Crystal & Symmetry & Case & Theory & Result \\
\hline
orthorhombic NaCuSe$_2$ & Pnnm & - & r2SCAN+rVV10 & bulk modulus 34 GPa \\
monoclinic ordered Hg$_{0.4}$Cd$_{0.4}$Zn$_{0.2}$Te & C2 & temperature: 300 & derived from AMSET without the carriers' screening of phonons (r2SCAN's bands fitted to HSE06's, with spin-orbit coupling), and from the phonons' Boltzmann equation (r2SCAN+rVV10) & peak figure of merit with holes at 900 K for the lattice scaled from 300 K 1.93 \\
Tl4As2O7 & C2/c & - & r2SCAN+rVV10 & volume 17.5 Å³ per atom \\
Er2NiSn6 & Cmmm & (151) surface, no spin & DFT-r2SCAN & work function 4.20 eV \\
rhombohedral BiSbTeSe$_2$ & R3m & - & strained cells' stresses (r2SCAN+rVV10) & longitudinal modulus, as AMSET was given it 61 GPa \\
trigonal Ge$_2$Te$_3$ & P-3m1 & - & optB86b-vdW & net moment 0.00 μB per atom \\
CuPt-ordered InSb$_{0.5}$As$_{0.5}$ & - & - & DFT-r2SCAN & volume 31.8 Å³ per atom \\
AgMg2AlTe4 & I-42m & - & a model fitted to full electron-phonon transport (PBEsol, on bands fitted to HSE06's, with spin-orbit coupling) & best power factor with holes, as a mean over directions, by a model fitted to full matrix elements 7.2 μW/(cm K²) \\